Calculated properties

N occupying the oxygen site in amorphous 2:1:1 In-Ga-Zn oxide | DD-PBE0 (remark: a learned potential made the glass; not checked against measurements, and a related check on crystals missed; a single hole may be bound too weakly) | standard deviation of the (+1/0) charge transition level over sites 0.42 eV | standard deviation of the (0/-1) charge transition level over sites 0.38 eV | σ[ε(+1/0) − E$_{V}$] over sites 0.41 eV | σ[ε(0/-1) − E$_{V}$] over sites 0.41 eV
the gas-phase dissociative electron attachment e⁻ + PO(OH) → P(OH) + O⁻ | PBE0-D3(BJ)//ωB97X-D3(BJ) (remark: not checked against measurements) | thermochemical onset at 0 K 5.47 eV
GaN(0001)-2×2, N adatom structure, H-covered, reaction CH3(g) + H* → CH4(g) (abstraction by a radical) at a surface N adatom, lateral cell area of 1.05 nm² | rev-vdW-DF2//r²SCAN+rVV10 (remark: r2SCAN+rVV10 missed its lab check on barriers; a higher saddle may lie on the way; the barrier may be largely the molecule's release from another site) | transition state energy with respect to the isolated reactants 0.18 eV | reverse activation energy from the adsorbed products 0.23 eV
elementary step CH$_{3}$NH* + * → CH$_{2}$NH* + H* on θ-CuAl$_{2}$(001) with Al termination | r²SCAN+rVV10//rev-vdW-DF2 (remark: not checked against measurements) | energy of reaction with all species adsorbed separately 0.14 eV
Au (Fm-3m), interstitial O, most stable site, O next to 4 Au, O taken from O2 gas | PBEsol on rescaled r²SCAN geometries (remark: the same calculation in r2SCAN missed its lab check on heats of solution) | heat of solution without zero-point correction 1.34 eV | solution energy with zero-point vibrational energy (ZPVE) evaluated at the r2SCAN level 1.36 eV
amorphous SiO2 with 4.1 OH per nm², tricarbonyl(1,3-cyclohexadiene)ruthenium adsorbed on a full inhibitor layer of acetic acid (bound by AcOH + OH* → C2H3O2* + H2O; 3.4 per nm²), 1.45 nm² cell | transition-state theory on ωB97M-V//r²SCAN+rVV10 (remark: not checked against measurements; one patch of a glass that a learned potential made; the slab has a lower form; with estimated vibrations) | Arrhenius activation energy of molecular desorption at 250 °C 0.69 eV | log10[k$_{des}$,mol (s⁻¹)] at 150 °C 9.8 | log10[k$_{des}$,mol (s⁻¹)] at 250 °C 11.4 | log10[k$_{des}$,mol (s⁻¹)] at 350 °C 12.5
P42/nmc tetragonal Hf$_{0.5}$Zr$_{0.5}$O$_{2}$, Sc on 12.5% of cation sites, compensating O vacancies on 3.12% of O sites, in-plane lattice fixed to the polar phase's (001) plane at -2% biaxial strain, most stable orientation of this phase, one Hf$_{14}$Zr$_{14}$Sc$_{4}$O$_{62}$ special quasirandom structure | DFT (PBEsol) (remark: not checked against measurements) | calculated band gap E$_{g}$ (counting any defect levels) 4.03 eV
vacancy-compensated Be-doped zinc-blende AlN (12.5% of cation sites substituted, 4.17% of N sites vacant), cell and ions relaxed to zero stress, single Al$_{42}$Be$_{6}$N$_{46}$ SQS cell | DFT (PBEsol) (remark: not checked against measurements) | energy above the wurtzite phase 78.6 meV per formula unit
otherwise H-covered Si(110), band of the Si-H stretch of SiH bonded to three Si (one mode per cell) at the reacting site after the step SiH2CH3* → SiH* + CH4(g) (at two bonded surface atoms (Si-SiH2CH3 and Si-H)), 1.3 nm² cell | r²SCAN+rVV10 (remark: the product may have lower forms) | d$_{avg}$ of the bonds involved in the stretching mode 1.492 Å | Cartesian force constant of the bonded pair projected onto the bond axis 16.0 eV/Å²
clean (001) surface of C54-type TiSi$_{2}$, HfCl4 adsorbed on a full inhibitor layer of butanethiol (bound by BuSH → C4H9S* + H*; 5.1 per nm²), 1.57 nm² supercell, gas pressure 10 Pa | transition-state theory on rev-vdW-DF2//r²SCAN+rVV10 (remark: not checked against measurements; the slab has a lower form; with estimated vibrations) | log10 of the fractional coverage of physisorbed or chemisorbed intact molecules in equilibrium with the gas at 250 °C, not counting reactions -10.0
breaking of the Si-O bond in a cluster model of SiO$_{2}$, Si(OSiH$_{3}$)F$_{2}$-OSiH$_{3}$, on reaction with H$_{2}$F$_{3}$⁻ in the aqueous phase, 3 additional explicit water molecules, 1 M etchant, associative mechanism | r²SCAN-D4/SMD//B3LYP-D4 (remark: this method missed its lab check) | Gibbs free energy barrier at 25 °C (largest rise from the reactants or any preceding minimum) 25.3 kJ/mol | common logarithm of the transition-state theory (TST) rate per bond per second in 1 molar etchant at 25 °C 8.4
bare Ru(0001), full inhibitor layer of (3-aminopropyl)triethoxysilane (bound by APTES → SiC9H22NO3* + ½ H2), 1.57 nm² cell, 1.3 molecules per nm² | r²SCAN+rVV10 | largest opening diameter after removal of the most weakly bound molecule 6.9 Å | van der Waals surface coverage 0.79 | largest pinhole diameter 3.0 Å | mean h$_{top}$ of the molecules, measured from the surface 7.2 Å